2×1-reconstructed Si0.5Ge0.5(100) surface, one H per dimer atom, after 4.9 H per square nanometre are replaced by Cl, reaction H(surface) + HCl(g) → Cl(surface) + H2(g), 1.23 nm² surface cell; HSE06//r²SCAN+rVV10 (remark: r2SCAN+rVV10 missed its lab check on metals; one random arrangement of the alloy); mean reaction energy (from zero up to this coverage) -0.56 eV; mean reaction energy (from 3.3 per nm² up to this coverage) -0.38 eV
bare buckled-dimer Si(100), p(2×2) cell, following HF adsorption to 5.1 × 10¹⁴ molecules cm⁻², reaction HF(g) → HF(surface, split or whole), 1.18 nm² surface cell; r²SCAN+rVV10 (remark: this method missed its lab check on metals; a rebuilt layer, which a real surface needn't reach); mean reaction energy (from zero up to this coverage) -2.70 eV; mean reaction energy (from 3.4 per nm² up to this coverage) -1.77 eV
initially bare TiN(100), after adsorbing 11.2 O per nm², reaction O(g) → O(surface), 0.71 nm² cell; RPBE//r²SCAN+rVV10 (remark: not checked against measurements; a rebuilt layer, which a real surface needn't reach; the slab may be too thin); mean reaction energy (from zero up to this coverage) -5.72 eV
hydroxylated monoclinic HfO2(-111), with 2.3 terminal OH and 2.3 bridging OH per nm², after replacing 3.1 OH per nm² by Cl, reaction OH(surface) + HCl(g) → Cl(surface) + H2O(g), 1.31 nm² cell; HSE06//r²SCAN+rVV10 (remark: not checked against measurements); mean reaction energy (from zero up to this coverage) -0.38 eV; mean reaction energy (from 1.5 per nm² up to this coverage) -0.28 eV